First-principles data

formula	space group	case	theory	remark	result	experimental value
m-HfO2	-	Ir(Hf), spin magnetic moments of 1 and 0 μB in charge states -4 and -5, respectively, metastable in charge state -4	HISS	it has rearranged away from the named sites; one charge is never the lowest (negative U); an unsure charge correction; this method missed its lab check	(-4/-5) transition level above the valence band 5.28 eV; (-4/-5) transition level below the conduction band 1.29 eV	-
alpha-quartz SiO2	-	Ir(Si)	G0W0@r2SCAN + r2SCAN relaxation energies	spin-orbit coupling matters here, and is left out; less sure for a partly filled d or f shell; an unsure finite-size correction; the carriers may be the host's own; a charge may not be stable; the host's gap may be too narrow; not converged with the cell's size; not checked against measurements	(+2/+1) double donor level above the valence band 1.18 eV	-
zinc-blende GaP	F-43m	O on P's site next to Zn on Ga's site, net spin 0 μB at charge 0 and 1 μB at charge -1	DD-r2SCAN	one charge is never the lowest (negative U)	(0/-1) acceptor level above the valence band 1.97 eV; (0/-1) acceptor level below the conduction band 0.38 eV	-
YAl3N4	Cm	Co on Al's site, an ordered alloy, on the 2a site with 4 N neighbours at a mean 1.96 Å	HSE06	less sure for a partly filled d or f shell; a charge may not be stable; the host's gap may be too narrow; this method missed its lab check	(+2/+1) double donor level above the valence band 0.25 eV; (+2/+1) double donor level below the conduction band 3.49 eV; (+1/0) donor level above the valence band 0.29 eV; (+1/0) donor level below the conduction band 3.45 eV; (-1/-3) transition level above the valence band 3.74 eV; (-1/-3) transition level below the conduction band 0.00 eV	-
4H-SiC	-	V(C)-As(Si) pair, hk configuration, Si(h) and C(k) sites, total magnetic moment 1 μ_B for q = 0 and 0 μ_B for q = -1	DD-r2SCAN	-	(0/-1) acceptor level above the valence band 2.60 eV; (0/-1) acceptor level below the conduction band 0.90 eV	-
zinc-blende ZnSe	F-43m, no. 216	Ga(Zn)	DD-RSH-CAM	a lower state may be missing; a charge may not be stable; this method missed its lab check	(+1/-1) transition level above the valence band 2.99 eV; (+1/-1) transition level below the conduction band 0.09 eV	-
t-ZrO2	-	Pd(Zr)	r2SCAN with HSE06 band edges	less sure for a partly filled d or f shell; the host's gap may be too narrow	(+3/+2) triple donor level above the valence band 0.76 eV; (+3/+2) triple donor level below the conduction band 4.95 eV; (+2/0) transition level above the valence band 1.66 eV; (+2/0) transition level below the conduction band 4.05 eV; (0/-2) transition level above the valence band 2.76 eV; (0/-2) transition level below the conduction band 2.95 eV	-
alpha-Al2O3	-	Mg(Al)	DD-RSH-CAM	a lower state may be missing; the host's gap may be too wide; this method missed its lab check	(0/-1) acceptor level above the valence band 2.12 eV; (0/-1) acceptor level below the conduction band 7.86 eV	Al2O3 (sapphire, R-3c): defect level above the valence band 0.7 eV (single crystal, for Mg, 220 to 300 K, acceptor, thermal energy to free trapped hole, compensated crystals after UV excitation, thermal recombination kinetics)
hexagonal MoTe2	-	Ta(Mo)	HSE06	spin-orbit coupling matters here, and is left out; may be too deep; less sure for a partly filled d or f shell; this method missed its lab check	(0/-1) acceptor level above the valence band 0.19 eV; (0/-1) acceptor level below the conduction band 1.02 eV	-
zircon-type ZrSiO4	-	Li(i)	r2SCAN with HSE06 band edges + a polaron self-interaction correction	a lower state may be missing; the host's gap may be too narrow	(+1/0) donor level above the valence band 5.29 eV; (+1/0) donor level below the conduction band 1.16 eV	-
monolayer 1T-SnS2 (free-standing) containing CH_S	-	-	dielectric-dependent range-separated hybrid r2SCAN	the defect holds the carrier little better than the perfect sheet does; a charge is only barely stable; such values missed their lab check	(+2/+1) double donor level above the valence band 0.57 eV; (+2/+1) double donor level below the conduction band 3.01 eV; absolute (+2/+1) transition level (vacuum level = 0) -7.45 eV	-
α-Si3N4	P31c, no. 159	K(Si), substitutional on Wyckoff letter c (multiplicity 6), nitrogen coordination number 4, mean neighbour distance 1.74 Å	DD-RSH-CAM	-	(0/-1) acceptor level above the valence band 1.97 eV; (0/-1) acceptor level below the conduction band 5.28 eV	-
beta-Ga2O3	C2/m, no. 12	vanadium atom occupying a gallium lattice site, 4i Wyckoff site, 6 O neighbours, mean distance 2.00 Å	HSE06	less sure for a partly filled d or f shell; the host's gap may be too narrow; this method missed its lab check	(+2/+1) double donor level above the valence band 1.01 eV; (+2/+1) double donor level below the conduction band 3.21 eV; (+1/0) donor level above the valence band 2.37 eV; (+1/0) donor level below the conduction band 1.85 eV	-
GeSi3	P-4m2, no. 115	Mn(Ge), ordered alloy	DD-RSH-CAM	less sure for a partly filled d or f shell; this method missed its lab check	(0/-1) acceptor level above the valence band 0.48 eV; (0/-1) acceptor level below the conduction band 0.41 eV	-
B4C	Cm, no. 8	Mo(i)	DD-RSH-CAM	a lower state may be missing; less sure for a partly filled d or f shell; this method missed its lab check	(-1/-2) double acceptor level above the valence band 3.12 eV; (-1/-2) double acceptor level below the conduction band 0.90 eV	-
InGaZnO4	P2/m, no. 10	F(i)-F(O) pair, ordered cations, ground-state configuration in each charge state	DD-r2SCAN	its two charges lie on unlike sites or axes; not checked against measurements	(+1/0) donor level above the valence band 1.02 eV; d(E_T − E_V)/dp, +1/0 level -14 meV/GPa; pressure dependence of the (+1/0) level depth below E_C, d(E_C − E_T)/dP 37 meV/GPa	-
zinc-blende InP	-	Pd(i)	G0W0@r2SCAN + r2SCAN+rVV10 relaxation energies	a lower state may be missing; less sure for a partly filled d or f shell; not converged with the cell's size; not checked against measurements	(+1/0) donor level above the valence band 0.17 eV	-
C	Fd-3m, no. 227	Ni(C), total spin moment of 0 μB in the +2 charge state and 1 μB in the +1 charge state	HISS	this method missed its lab check	(+2/+1) double donor level above the valence band 0.32 eV; (+2/+1) double donor level below the conduction band 5.69 eV	-
α-GeTe	R3m, no. 160	Co(Ge)	HSE06	spin-orbit coupling matters here, and is left out; less sure for a partly filled d or f shell; this method missed its lab check	(0/-1) acceptor level above the valence band 0.20 eV; (0/-1) acceptor level below the conduction band 0.53 eV	-
α-AlF3	-	N(i)	HSE06	a lower state may be missing; the guest may have taken a host atom's site; the host's gap may be too narrow; this method missed its lab check	(-1/-3) transition level above the valence band 8.61 eV; (-1/-3) transition level below the conduction band 1.93 eV	-
As2Se3	C2/m, no. 12	Zn(As), 4i Wyckoff site, 6 Se neighbours, mean distance 2.68 Å	r2SCAN+rVV10 with HSE06 band edges + a hydrogenic model with r2SCAN's band mass	this method missed its lab check	(0/-1) acceptor level above the valence band 0.00 eV; (0/-1) acceptor level below the conduction band 1.06 eV	-
wurtzite BeO	-	H(i)-H(i) pair, ground-state structure at each charge state q	HSE06	the pair may not be bound; not checked against measurements	(0/-2) transition level above the valence band 6.93 eV; d(E_T − E_V)/dp, 0/-2 level 22 meV/GPa; pressure dependence of the (0/-2) level depth below E_C, d(E_C − E_T)/dP 28 meV/GPa	-
monolayer puckered GeS (free-standing) containing Ga_Ge	-	-	r2SCAN+rVV10 + SOC	such values missed their lab check	(+1/0) donor level above the valence band 0.39 eV; (+1/0) donor level below the conduction band 1.57 eV; absolute (+1/0) transition level (vacuum level = 0) -4.95 eV; (0/-1) acceptor level above the valence band 1.21 eV; (0/-1) acceptor level below the conduction band 0.75 eV; absolute (0/-1) transition level (vacuum level = 0) -4.13 eV	-
GaAl7N8	Cm, no. 8	B(i), ordered alloy	r2SCAN with HSE06 band edges	a lower state may be missing; an unsure finite-size correction; the host's gap may be too narrow	(+3/+2) triple donor level above the valence band 2.33 eV; (+3/+2) triple donor level below the conduction band 2.90 eV	-
rhombohedral YOF	R-3m	H on O's site	DD-RSH-CAM	the carriers may be the host's own; the host's gap may be too wide; this method missed its lab check	(+1/-1) transition level above the valence band 6.90 eV; (+1/-1) transition level below the conduction band 1.62 eV	-
cuprite Cu2O	-	Co(i)	HSE06	a lower state may be missing; spin-orbit coupling matters here, and is left out; a less sure level; may be too deep; less sure for a partly filled d or f shell; this method missed its lab check	(+1/0) donor level above the valence band 1.84 eV; (+1/0) donor level below the conduction band 0.19 eV	-
bixbyite In2O3	Ia-3	Li on In's site, on the In site with 6 O neighbours at a mean 2.19 Å, net spin 1 μB at charge +1 and 0 μB at charge 0	HSE06	the same atoms are lower as another defect	(+1/0) donor level above the valence band 0.59 eV; (+1/0) donor level below the conduction band 2.01 eV	-
B-Ta2O5	-	Sc(Ta)	r2SCAN with HSE06 band edges	less sure for a partly filled d or f shell; a charge may not be stable; the host's gap is unsure	(0/-1) acceptor level above the valence band 0.93 eV; (0/-1) acceptor level below the conduction band 3.82 eV; (-1/-2) double acceptor level above the valence band 1.15 eV; (-1/-2) double acceptor level below the conduction band 3.60 eV	-
diamond-cubic Ge	Fd-3m, no. 227	S(Ge)	G0W0@r2SCAN + r2SCAN relaxation energies	an unsure finite-size correction; spin-orbit coupling matters here, and is left out; not converged with the cell's size; not checked against measurements	(+1/0) donor level above the valence band 0.56 eV	Ge (Fd-3m): defect level below the conduction band 0.3 eV (for S, donor (+/0), substitutional)
2H-WS2	P63/mmc	Cd on W's site	G0W0@r2SCAN + r2SCAN+rVV10 relaxation energies	a doubtful quasiparticle; not converged with the cell's size; not checked against measurements	(-1/-2) double acceptor level above the valence band 1.18 eV	-
In substituting for Si in free-standing monolayer MoSi2N4	-	-	HSE06	such values missed their lab check	(0/-1) acceptor level above the valence band 0.48 eV; (0/-1) acceptor level below the conduction band 1.80 eV; absolute (0/-1) transition level (vacuum level = 0) -5.31 eV	-
c-Si	-	C(i), ground-state structure at each charge state q	HSE06	-	(0/-1) acceptor level above the valence band 1.00 eV; d(E_T − E_V)/dp, 0/-1 level -11 meV/GPa; pressure dependence of the (0/-1) level depth below E_C, d(E_C − E_T)/dP -6 meV/GPa	Si (Fd-3m): defect level above the valence band 1 eV (for C, acceptor (0/-), interstitial)